Computed values

HSE06//r2SCAN+rVV10 predicts that the removal of one surface atom as SiCl2(g) on initially bare Si(111), with adatoms and rest atoms (2×2), after adsorbing 3.9 HCl per nm² (1.53 nm² cell) (remark: not checked against measurements; a rebuilt layer, which a real surface needn't reach; an upper bound) has an E$_{removal}$ (easiest site found, any ligands from the surface) of 4.49 eV.